Calculated properties

substitutional P at the N site in a freestanding β-ZrNCl monolayer / r²SCAN+rVV10 with spin–orbit coupling (remark: one charge is never the lowest in HSE06 (negative U); such values missed their lab check) / trap level E_t − E_v (+/2+): 1.31 eV / trap depth E_c − E_t (+/2+): 0.88 eV / (+2/+1) charge transition level relative to the vacuum level: -5.63 eV / trap level E_t − E_v (0/+): 0.42 eV / trap depth E_c − E_t (0/+): 1.77 eV / (+1/0) charge transition level relative to the vacuum level: -6.53 eV
Si, defect pair of Sn at a substitutional site and Ga at a substitutional site, net spin 0 μB at charge +1 and 1 μB at charge 0 / HISS (remark: one charge would lose its carrier to a band; this method missed its lab check) / trap level E_t − E_v (0/+): -0.07 eV / trap depth E_c − E_t (0/+): 1.49 eV
InAl3P4 in P-43m, cubic, substitutional Cd on the Al site, an ordered alloy / DFT-HSE06 (remark: a charge may not be stable; the host's gap may be too narrow; not checked against measurements) / trap level E_t − E_v (0/+): 0.12 eV / trap depth E_c − E_t (0/+): 2.28 eV / trap level E_t − E_v (-/0): 0.31 eV / trap depth E_c − E_t (-/0): 2.09 eV
an adatom of Cu on free-standing monolayer 1T-SnS2 / r²SCAN+rVV10 with spin–orbit coupling (remark: at one charge the adatom has sunk in, nearly as a split interstitial; such values missed their lab check) / trap level E_t − E_v (+/2+): -0.77 eV / trap depth E_c − E_t (+/2+): 2.73 eV / (+2/+1) charge transition level relative to the vacuum level: -7.88 eV
substitutional Si on the W site next to S vacancy in freestanding 2H-WS2 monolayer / dielectric-dependent range-separated hybrid r²SCAN (remark: such values missed their lab check) / trap level E_t − E_v (0/+): 0.56 eV / trap depth E_c − E_t (0/+): 2.37 eV / (+1/0) charge transition level relative to the vacuum level: -5.87 eV / trap level E_t − E_v (-/0): 1.87 eV / trap depth E_c − E_t (-/0): 1.06 eV / (0/-1) charge transition level relative to the vacuum level: -4.56 eV
4H-SiC, defect pair of a native C interstitial and substitutional P on the C site, on the hexagonal site of C, net spin 0 μB at charge +3 and 1 μB at charge +2, in a metastable form at charge +2 / HISS (remark: it has rearranged away from the named sites; the pair isn't bound at some charges; this method missed its lab check) / trap level E_t − E_v (2+/3+): 2.04 eV / trap depth E_c − E_t (2+/3+): 1.64 eV
AlN, defect pair of a missing Al atom and substitutional Mg on the Al site, net spin 2 μB at charge +2 and 1 μB at charge +1, in a metastable form at charge +1 / DFT-r2SCAN (remark: the same atoms are lower as another defect; one charge is never the lowest (negative U); this method missed its lab check) / trap level E_t − E_v (+/2+): 0.28 eV / trap depth E_c − E_t (+/2+): 4.63 eV
an adatom of Nb on free-standing monolayer 2H-MoS2 / DFT-HSE06 (remark: such values missed their lab check) / trap level E_t − E_v (+/2+): 0.19 eV / trap depth E_c − E_t (+/2+): 2.03 eV / (+2/+1) charge transition level relative to the vacuum level: -6.18 eV
sapphire (Al2O3), substitutional Li on the Al site, net spin 1 μB at charge +1 and 0 μB at charge 0 / DD-r²SCAN / trap level E_t − E_v (0/+): 1.85 eV / trap depth E_c − E_t (0/+): 8.30 eV
cubic Sc2O3 in Ia-3, Si on O's site / G₀W₀@r²SCAN + r²SCAN relaxation energies (remark: the host's gap may be too narrow; not converged with the cell's size; not checked against measurements) / trap level E_t − E_v (0/3+): 3.97 eV
α-quartz SiO2 in P3221, trigonal, defect pair of a K interstitial defect and substitutional C on the O site, net spin 1 μB at charge +2 and 2 μB at charge +1, in a metastable form at charge +1 / HISS (remark: it has rearranged away from the named sites; this method missed its lab check) / trap level E_t − E_v (+/2+): 2.24 eV / trap depth E_c − E_t (+/2+): 6.74 eV
zircon-type ZrSiO4, Ru interstitial defect / DFT-HSE06 (remark: a lower state may be missing; less sure for a partly filled d or f shell; a charge may not be stable; an unsure finite-size correction; the carriers may be the host's own; the host's gap may be too narrow; this method missed its lab check) / trap level E_t − E_v (4+/5+): 0.19 eV / trap depth E_c − E_t (4+/5+): 6.27 eV
cubic Y2O3 in Ia-3, Al on Y's site next to N on O's site, in its lowest form at each charge / DFT-r2SCAN (remark: not checked against measurements) / trap level E_t − E_v (0/2+): 1.41 eV / pressure coefficient of the energy separation from the VBM up to the (+2/0) level: -20 meV/GPa / shift per unit pressure of the (+2/0) trap depth measured from the conduction band edge, E_C − E_T: 47 meV/GPa
ZnSe, defect pair of substitutional In on the Zn site and substitutional Cl on the Se site, in its lowest form at each charge / DD-r²SCAN (remark: the pair may not be bound; not checked against measurements) / trap level E_t − E_v (0/2+): 1.78 eV / pressure coefficient of the energy separation from the VBM up to the (+2/0) level: -34 meV/GPa / shift per unit pressure of the (+2/0) trap depth measured from the conduction band edge, E_C − E_T: 104 meV/GPa
monoclinic Ga2O3, substitutional vanadium on the Ga site, on the Ga site with 6 O neighbours at a mean 2.00 Å, net spin 0 μB at charge +2 and 1 μB at charge +1, in a metastable form at charge +2 / HISS (remark: this method missed its lab check) / trap level E_t − E_v (+/2+): 1.11 eV / trap depth E_c − E_t (+/2+): 4.28 eV
α-quartz GeO2 in P3121, trigonal, substitutional Sc on the Ge site / DFT-HSE06 (remark: less sure for a partly filled d or f shell; the host's gap may be too narrow; not checked against measurements) / trap level E_t − E_v (-/+): 1.68 eV / trap depth E_c − E_t (-/+): 3.90 eV